First-principles data

Ta2V2CN3 (space group P3m1), neutral H_i, 32-atom supercell, referenced to the pure elements
functional: PBEsol
defect formation energy: -0.4 eV

Sc2Se3 (space group R-3m), free-standing 2D crystal, 2-layer stack
functional: sX-LDA
ionization potential: 7.1 eV

Ta2O5 (space group Cmmm), H_O (site 3 of 3), dopant: H, 10%
functional: HSE06
remark: doubtful: the cell isn't fully relaxed
theoretical widest gap near the Fermi level: 3.361 eV
theoretical gap between filled and empty levels: 0.067 eV
net spin moment of the cell: 1 μB
largest spin moment on one atom: 0.185 μB
measured: undoped Ta2O5 (phase not stated): band gap 4.2 eV (300 K)

Mg2Zn5Te7 (space group Imm2), neutral Zn vacancy (site 2 of 3), 28-atom cell
functional: PBEsol
theoretical widest gap near the Fermi level: 1.255 eV
theoretical gap between filled and empty levels: 0.000 eV

Zr4Ir4Fe3Co (space group P2/m)
functional: r2SCAN
density of states within about 0.4 eV of the Fermi level: 0.768 states/eV per atom
spin polarisation near the Fermi level: -21.91 %
largest spin moment on one atom: 2.817 μB
energy of mixing from ZrIrCo and ZrIrFe in the Imma structure: -19.76 meV/atom

Zr3TiSe8 (space group R-3m), substitutional vanadium impurity at the zirconium site, 1/6 substitution
functional: r2SCAN+D3(BJ)
substitution energy: 2.7 eV

LaYGa2Al2 (space group P-3m1)
functional: HSE06
density of states within about 0.2 eV of the Fermi level: 0.402 states/eV per atom

Sr3MgAg8 (space group Cm), neutral Mg_Sr (next to 12 Ag, 3 Mg and 1 Sr), 36-atom supercell, referenced to the pure elements
functional: r2SCAN
defect formation energy: 0.4 eV

NbRhP (space group Pnma), neutral P_Nb, 24-site supercell
functional: PBEsol
density of states within about 0.4 eV of the Fermi level: 0.522 states/eV per atom

Hf12Ga3SiC8 (space group P-62m), far pair
functional: r2SCAN
shortest distance between the two Si atoms: 6.717 Å

CaO2, (001) thin film, about 14 Å thick, with strontium in place of the outermost calcium
functional: HSE06
theoretical band gap: 3.1 eV

La4CoBi2 (space group I4/mmm), (100) facet, 7.4-Å-thick slab
functional: PBEsol+DMFT
largest lasting moment of a d shell in the paramagnet: 0.107 μB
largest instantaneous moment of a d shell: 1.404 μB
mass enhancement of the quasiparticles: 1.033